α-cristobalite SiO2(101) surface with 4.9 single silanol groups per nm², band of the rock of CH2 bonded to two C (mixed with the skeletal bend at Ir bonded to four C and two O; Ir-C stretch of CH bonded to two C and Ir; the 5th highest in wavenumber of 5 such; one mode per cell) at the reacting site after the step O-H* + Ir(EtCp)(cod) → O-Ir(cod)* + EtCpH (cod = 1,5-cyclooctadiene), simulation cell of 1.6 nm² by r2SCAN+rVV10 (remark: the product may have lower forms; less sure, as it couples to atoms that were held) -> contribution of the assigned motion to the band 31 %